Calculations on MgZn4SeTe4 (space group R3m) with HSE06 yield a volume of 28.7 Å³ per atom.
Calculations on CdZn₄SeTe₄ (space group R3m) (+2.4% biaxial strain in the (10-10) plane) with PBEsol yield a volume of 28.7 Å³ per atom.